Calculated properties

formula & case & functional & remark & result \\
\hline
a-InGaZnO4 (low density, 5.24 g/cc) & O atom (bonded to 1 Ga and 2 Zn at 1.81 to 1.93 Å), defect-free quenched configuration #1 & LAK on r2SCAN geometries & such values missed their lab check; a learned potential made the glass & C_Q(¹⁷O) 5.53 MHz \\
amorphous 5:1:3 indium-gallium-zinc oxide & O atom (bonded to 1 In and 2 Zn; 3.45 Å from the defect) at an O vacancy holding one H (charge +1; as H on metal; the missing O was bonded to 1 Ga and 2 Zn; nearest metals Ga at 1.8 Å, Zn at 2.0 Å, Zn at 2.3 Å, Zn at 2.9 Å and Zn at 3.2 Å) & LAK on r2SCAN geometries & such values missed their lab check; a learned potential made the glass & C_Q(¹⁷O) -1.89 MHz \\
amorphous 10:1:1 indium-gallium-zinc oxide & O atom (bonded to 3 In and 1 Ga; 2.83 Å from the defect) at interstitial H (charge -1; as a hydroxyl; nearest metals In at 2.6 Å, Ga at 2.7 Å, In at 2.7 Å, In at 3.1 Å and Zn at 3.2 Å) & LAK on r2SCAN geometries & such values missed their lab check; a learned potential made the glass; metals trap two of the electrons, and in HSE06 such forms are almost never as stable as charge +1; includes a lasting rearrangement of the glass & C_Q(¹⁷O) -2.28 MHz \\
amorphous 3:1:2 indium-gallium-zinc oxide & O atom (bonded to 1 In, 1 Ga and 1 Zn; 3.92 Å from the defect) at an O vacancy holding one H (charge +1; as H on metal; the missing O was bonded to 3 In and 1 Zn; nearest metals Zn at 2.0 Å, In at 2.2 Å, In at 2.5 Å, In at 2.5 Å and In at 3.6 Å) & HSE06 on r2SCAN geometries & such values missed their lab check; a learned potential made the glass & C_Q(¹⁷O) 5.73 MHz \\
a-In2O3 & O atom (bonded to 4 In; 3.25 Å from the defect) at an O vacancy (charge 0; the missing O was bonded to 3 In; nearest metals In at 1.9 Å, In at 2.4 Å, In at 3.1 Å, In at 3.7 Å and In at 3.8 Å) & LAK on r2SCAN geometries & such values missed their lab check; a learned potential made the glass; the structure isn't a minimum in HSE06; it may ionize in a larger cell; includes a lasting rearrangement of the glass & C_Q(¹⁷O) -3.04 MHz \\
indium zinc oxide (amorphous, 1 In per 5 Zn) & O atom (bonded to 4 Zn; 3.94 Å from the defect) at an O vacancy (charge +2; the missing O was bonded to 4 Zn; nearest metals Zn at 1.7 Å, Zn at 2.1 Å, Zn at 2.9 Å, Zn at 2.9 Å and Zn at 3.0 Å) & LAK on r2SCAN geometries & such values missed their lab check; a learned potential made the glass & C_Q(¹⁷O) -1.90 MHz \\
indium zinc oxide (amorphous, 5 In per 1 Zn) & O atom (bonded to 3 In at 2.04 to 2.10 Å), defect-free quenched configuration #2 & r2SCAN meta-GGA & such values missed their lab check; a learned potential made the glass; the sign means little, as η is near 1 & C_Q(¹⁷O) 4.73 MHz; electric field gradient asymmetry parameter 0.97 \\
amorphous In-Ga-Zn oxide (In:Ga:Zn = 2:1:3) & O atom (bonded to 1 In and 3 Zn; 3.30 Å from the defect) at an O vacancy holding one H (charge +1; as H on metal; the missing O was bonded to 1 In and 2 Zn; nearest metals Zn at 2.0 Å, Zn at 2.2 Å, In at 2.5 Å, Zn at 3.0 Å and In at 3.1 Å) & HSE06 on r2SCAN geometries & such values missed their lab check; a learned potential made the glass & C_Q(¹⁷O) -1.97 MHz \\
amorphous 1:4:1 indium-gallium-zinc oxide & O atom (bonded to 1 In and 2 Ga; 1.71 Å from the defect) at an O vacancy holding two H (charge +2; as one H on metal and a hydroxyl; the missing O was bonded to 3 Ga; nearest metals Ga at 1.8 Å, Ga at 2.4 Å, Ga at 2.8 Å, Ga at 2.9 Å and Ga at 3.1 Å) & HSE06 on r2SCAN geometries & such values missed their lab check; a learned potential made the glass & C_Q(¹⁷O) -5.81 MHz \\
amorphous 2:1:2 indium-gallium-zinc oxide & O atom (bonded to 1 In, 1 Ga and 1 Zn; 3.71 Å from the defect) at an O vacancy (charge 0; the missing O was bonded to 3 In; nearest metals In at 1.8 Å, In at 1.9 Å, In at 2.5 Å, In at 3.2 Å and Zn at 3.5 Å) & r2SCAN meta-GGA & such values missed their lab check; a learned potential made the glass & C_Q(¹⁷O) 3.86 MHz; electric field gradient asymmetry parameter 0.71 \\
amorphous In-Ga oxide (In:Ga = 1:5) & O atom (bonded to 1 In and 3 Ga; 3.26 Å from the defect) at an O vacancy (charge +2; the missing O was bonded to 3 Ga; nearest metals Ga at 2.0 Å, Ga at 2.2 Å, Ga at 2.3 Å, Ga at 3.2 Å and Ga at 3.9 Å) & r2SCAN meta-GGA & such values missed their lab check; a learned potential made the glass & C_Q(¹⁷O) -1.51 MHz; electric field gradient asymmetry parameter 0.36 \\
amorphous In-Ga-Zn oxide (In:Ga:Zn = 1:3:6) & O atom (bonded to 1 Ga and 3 Zn; 2.97 Å from the defect) at an O vacancy holding one H (charge +1; as H on metal; the missing O was bonded to 1 Ga and 3 Zn; nearest metals Zn at 1.8 Å, Zn at 1.9 Å, Zn at 2.3 Å, Ga at 2.8 Å and Zn at 3.3 Å) & r2SCAN meta-GGA & such values missed their lab check; a learned potential made the glass & C_Q(¹⁷O) 3.24 MHz; electric field gradient asymmetry parameter 0.73 \\
amorphous Ga-Zn oxide (Ga:Zn = 1:1) & O atom (bonded to 1 Ga and 2 Zn; 3.68 Å from the defect) at an O vacancy holding two H (charge 0; as two H on metals; the missing O was bonded to 2 Ga and 1 Zn; nearest metals Ga at 1.8 Å, Zn at 1.9 Å, Ga at 2.2 Å, Zn at 3.2 Å and Ga at 3.2 Å) & HSE06 on r2SCAN geometries & such values missed their lab check; a learned potential made the glass & C_Q(¹⁷O) 5.56 MHz \\
amorphous In-Ga-Zn oxide (In:Ga:Zn = 1:3:2) & O atom (bonded to 1 In and 2 Ga at 1.84 to 2.21 Å), defect-free, quenched sample 4 & HSE06 on r2SCAN geometries & such values missed their lab check; a learned potential made the glass & C_Q(¹⁷O) 5.57 MHz \\
amorphous Ga2O3 & O atom (bonded to 3 Ga at 1.85 to 1.95 Å), defect-free, quenched sample 4 & r2SCAN with semicore states & such values missed their lab check; a learned potential made the glass & C_Q(¹⁷O) 4.74 MHz \\
indium gallium oxide (amorphous, 3 In per 1 Ga) & O atom (bonded to 4 In; 3.66 Å from the defect) at an O vacancy holding one H (charge +1; as H on metal; the missing O was bonded to 4 In; nearest metals In at 2.0 Å, In at 2.4 Å, In at 2.5 Å, In at 2.6 Å and In at 3.2 Å) & r2SCAN meta-GGA & such values missed their lab check; a learned potential made the glass & C_Q(¹⁷O) -1.92 MHz; electric field gradient asymmetry parameter 0.55 \\
gallium zinc oxide (amorphous, 1 Ga per 5 Zn) & O atom (bonded to 4 Zn; 3.74 Å from the defect) at an O vacancy (charge +2; the missing O was bonded to 4 Zn; nearest metals Zn at 2.4 Å, Zn at 2.5 Å, Zn at 2.5 Å, Zn at 2.7 Å and Zn at 3.6 Å) & LAK on r2SCAN geometries & such values missed their lab check; a learned potential made the glass & C_Q(¹⁷O) 2.66 MHz \\
amorphous 1:1:2 indium-gallium-zinc oxide & O atom (bonded to 1 In, 1 Ga and 1 Zn; 3.87 Å from the defect) at an O vacancy (charge 0; the missing O was bonded to 2 Ga and 1 Zn; nearest metals Ga at 1.6 Å, Ga at 1.6 Å, Zn at 2.4 Å, Zn at 3.2 Å and Zn at 3.6 Å) & LAK on r2SCAN geometries & such values missed their lab check; a learned potential made the glass & C_Q(¹⁷O) 3.34 MHz \\
amorphous 1:2:1 indium-gallium-zinc oxide & O atom (bonded to 1 In, 2 Ga and 1 Zn; 2.84 Å from the defect) at interstitial H (charge -1; as H on metal; nearest metals Zn at 1.7 Å, In at 2.0 Å, In at 2.6 Å, Zn at 3.0 Å and Ga at 3.1 Å) & LAK on r2SCAN geometries & such values missed their lab check; a learned potential made the glass; usually not the lowest form at this charge & C_Q(¹⁷O) 3.57 MHz \\
amorphous 4:2:3 indium-gallium-zinc oxide & O atom (bonded to 2 In and 2 Zn at 1.98 to 2.22 Å), defect-free quenched configuration #2 & r2SCAN with semicore states & such values missed their lab check; a learned potential made the glass & C_Q(¹⁷O) 1.48 MHz \\
indium gallium oxide (amorphous, 2 In per 1 Ga) & O atom (bonded to 3 In and 1 Ga; to 3 In without the defect; 2.58 Å from the defect) at interstitial H (charge -1; as H on metal; nearest metals In at 1.8 Å, In at 2.2 Å, Ga at 2.3 Å, In at 2.6 Å and Ga at 3.5 Å) & LAK on r2SCAN geometries & such values missed their lab check; a learned potential made the glass; usually not the lowest form at this charge & C_Q(¹⁷O) 2.86 MHz \\
gallium zinc oxide (amorphous, 1 Ga per 2 Zn) & O atom (bonded to 1 Ga and 3 Zn; 2.83 Å from the defect) at an O vacancy holding one H (charge -1; as H on metal; the missing O was bonded to 1 Ga and 3 Zn; nearest metals Zn at 1.5 Å, Zn at 1.6 Å, Zn at 1.8 Å, Zn at 2.0 Å and Zn at 3.3 Å) & r2SCAN meta-GGA & such values missed their lab check; a learned potential made the glass; metals trap two of the electrons, and in HSE06 such forms are almost never as stable as charge +1 & C_Q(¹⁷O) -1.64 MHz; electric field gradient asymmetry parameter 0.12 \\
indium zinc oxide (amorphous, 1 In per 1 Zn) & O atom (bonded to 1 In and 3 Zn; 2.87 Å from the defect) at interstitial H (charge -1; as H on metal; nearest metals Zn at 1.7 Å, In at 1.9 Å, Zn at 2.5 Å, Zn at 3.2 Å and In at 3.3 Å) & HSE06 on r2SCAN geometries & such values missed their lab check; a learned potential made the glass; usually not the lowest form at this charge & C_Q(¹⁷O) 2.89 MHz \\
amorphous 2:2:1 indium-gallium-zinc oxide & O atom (bonded to 2 In and 1 Ga at 1.81 to 2.17 Å), defect-free quenched configuration #3 & r2SCAN meta-GGA & such values missed their lab check; a learned potential made the glass & C_Q(¹⁷O) 4.13 MHz; electric field gradient asymmetry parameter 0.73 \\